Computed values

WAl3N2 in Imm2 | r²SCAN (remark: doubtful) | E_f: -0.29 eV per atom